First-principles data

## diffusion of the interstitial N along the coincidence interface of RuAl(110) with Ti(0001), matched at 10:18 surface cells, rotated by 5.3°, Ti strained by -2.2% and -4.2%
r2SCAN meta-GGA results
remark: this method missed its lab check; an idealized interface; the defect probably lies lower away from the interface
energy of the defect at the boundary minus that of the same defect in bulk RuAl: -2.43 eV

## diffusion of the Ru vacancy along the coincidence interface of RuAl(110) with O-terminated α-quartz SiO2(0001), matched at 10:6 surface cells, rotated by 0°, SiO2 strained by 1.1% and -1%
DFT (PBEsol) results
remark: the same calculation in r2SCAN missed its lab check; an idealized interface; not relaxed in its magnetic state; the interface was relaxed in a higher electronic state
energy of the defect at the boundary minus that of the same defect in bulk RuAl: -2.63 eV

## diffusion of the interstitial N along the coincidence interface of RuAl(110) with Ti-terminated TiN(111), matched at 13:21 surface cells, rotated by 11.3°, TiN strained by 1.7% and -1.2%
r2SCAN meta-GGA results
remark: this method missed its lab check; an idealized interface
energy of the defect at the boundary minus that of the same defect in bulk RuAl: -2.30 eV

## diffusion of the pair of substitutional Mn and a vacancy on Ru sites along the Σ5 (310)[001] symmetric tilt grain boundary in CsCl-type RuAl
r2SCAN meta-GGA results
remark: not checked against measurements
energy of the defect at the boundary minus that of the same defect in bulk RuAl: -0.99 eV